Simulation summary

compound; space group; system; theory; remark; result
AlMo3; Pm-3n; Mn substituting for Mo; optB86b-vdW on r²SCAN geometries; -; local magnetic moment on Mn 0.77 μB
Ag_2 on hydroxylated monoclinic HfO2(-111) (2.3 terminal, 2.3 bridging OH per nm²); -; lowest total energy among the structures sampled, no cluster-surface reaction; r²SCAN+rVV10; this method missed its lab check; "energy gain per atom on clustering of isolated adatoms (positive if clustering is favorable) 0.92 eV; dissociation energy for loss of one atom as an isolated adatom 1.83 eV; ΔE per atom relative to bulk metal 1.38 eV; binding energy per atom relative to free atoms (positive = bound) 1.79 eV"
a-InZnO (In:Zn = 1:2); -; O atom (bonded to 2 In and 2 Zn at 1.99 to 2.14 Å), melt-quench model no. 6, without defects; LAK on r²SCAN geometries; "such values missed their lab check; a learned potential made the glass"; ¹⁷O QCC (C_Q) -2.37 MHz
[TiCl3(OH)2(H2O)]²⁻ in aqueous solution; -; distorted octahedral geometry, doublet spin state; B3LYP-D4/C-PCM with no outer waters; -; "smallest bond length between Ti and Cl 2.456 Å; longest bonded Ti–Cl distance 2.757 Å; Ti–OH bond length 1.927 Å; Ti–O(H2O) bond length 2.479 Å"
single Sb adatom at a square-microfacet (A-type) step on the Ir(111) surface; -; -; transition-state theory on r²SCAN+rVV10; this method missed its lab check on barriers; "k_hop,down per path (T = 25 °C) 2.1e+08 s⁻¹; k_hop,down per path (T = 100 °C) 1.3e+09 s⁻¹; k_hop,down per path (T = 250 °C) 1.1e+10 s⁻¹; k_hop,down per path (T = 400 °C) 3.4e+10 s⁻¹"
reaction AlH(CH3)2* → AlH(CH3)* + CH3* on Al/Rh-terminated RhAl(110) precovered with 5.9 Cl per nm²; -; periodic surface cell of 1.01 square nanometres; harmonic transition-state theory on r²SCAN+rVV10//rev-vdW-DF2; "the same calculation in rev-vdW-DF2 missed its lab check on clean surfaces' barriers; the layer rearranges into a higher form than its reference, and a lower one may exist; no saddle, and the path may rise further"; "log10 of the reverse reaction rate per site in s⁻¹ at unit coverages and 300 °C 8.4; log₁₀ of the reaction probability per gas-surface collision at 300 °C, without blocking by the layer 0.0"
Si0.5Ge0.5(100)-(2×1), with one H on each dimer atom; -; etch step (*Ge)(*Si)(*SiH)GeH + HF(g) → (*Ge)(*Si)GeHF + *SiH2 (HF breaking the Ge-Si dimer bond), at the Ge that starts bonded to H at 1.54, Si at 2.40, Si at 2.46 and Ge at 2.44 Å, whose 2.46 Å bond breaks, 1.22 nm² cell; HSE06-D3(BJ)//r²SCAN+rVV10; "its k-points omit Γ, so the gap may be too wide; one random arrangement of the alloy"; "calculated electronic band gap of the thin slab prior to the step, with surface states included 2.07 eV; vacuum-referenced highest occupied eigenvalue of the slab prior to the step -5.26 eV; lowest unoccupied level of the slab relative to the vacuum level before reaction -3.19 eV; calculated band gap of the thin slab at the transition state, including surface states 1.88 eV; calculated band gap of the thin slab with adsorbed products, including surface states 2.14 eV"
near-interface Si vacancy in SiO2/Si(111); -; distance to interface 2: 7.8 Å, within Si, site coordination: 4 Si, Fermi level: Si VBM, reference phase: Si; HISS; "one site in one model; not checked against measurements"; "formation energy of the +2 charge state 4.32 eV; formation energy of the +1 charge state 4.37 eV; formation energy of the -2 charge state 6.96 eV"
Ti diffusion along the coincidence interface of Rh(111) with Al-terminated α-Al2O3(0001); -; 3:1 surface unit cells, twist angle 30°, in-plane strain in Al2O3 of -2.2% and -2.2%; DFT-r2SCAN; "this method missed its lab check; an idealized interface; the cell's two interfaces act on each other across the thin layer"; substitutional Ti energy relative to the most stable Ti site there 0.00 eV
Si(111) with a full monolayer of H, one bound to each top Si atom; -; Cl atom (bonded to Si of the surface) of reacted SOCl2 (split into ClOS (on Si) and Cl (on Si)), coverage = 0.87/nm2; PBEsol ΔSCF on r²SCAN+rVV10 geometries; "not checked against measurements; other products may be lower"; Cl 2p3/2 core-level shift (CLS) from the line of Cl bound to S in gas-phase SOCl2 -2.42 eV
ZrSiO4; I41/amd; N–vacancy complex (N_O–Va_O), charge 0, spin 1/2, about Cs symmetry, nucleus: Zr with 7 O at 2.06 to 2.24 Å, 3.76 Å from the atom with the most spin; DFT-HSE06; "this charge is never the stable one; the isotropic part lacks core polarization"; Zr-91 spin-dipolar hyperfine constant A_dip (A∥ = A_iso + 2A_dip) -6.52 MHz
solid Fe(C5H4Cl)(C5H5) (C5H4Cl has SMILES Clc1cc[cH-]c1); -; molecular crystal, space group P21/c, 8 formula units per primitive cell, an ordered model of a disordered crystal; rev-vdW-DF2; -; "mean bond length ⟨d(Fe–C)⟩ 2.033 Å; closest approach of carbon and hydrogen atoms in different molecules 2.64 Å; closest approach of chlorine and hydrogen atoms in different molecules 2.75 Å; shortest nonbonded H...H distance between molecules 2.34 Å; closest approach of iron and carbon atoms in different molecules 4.28 Å"